Calculated properties

1. amorphous 4:1:1 indium-gallium-zinc oxide, Zn atom (bonded to 5 O; to 4 O without the defect; 2.82 Å from the defect) at interstitial H (charge +1; as a hydroxyl; nearest metals Zn at 2.2 Å, Zn at 2.3 Å, In at 2.7 Å, In at 2.7 Å and In at 2.8 Å): DFT (r2SCAN) (remark: such values missed their lab check; a learned potential made the glass; includes a lasting rearrangement of the glass) ⁶⁷Zn NQCC (C_Q) 15.2 MHz, quadrupolar asymmetry parameter η<sub>Q</sub> 0.40